Simulation summary

Substitutional In on the Ag site in Ag2 Pt1 Y1 (space group #139) (1 in 18) was studied in GGA-PBEsol, where its density of states within about 0.4 eV of the Fermi level equals 0.311 states/eV per atom.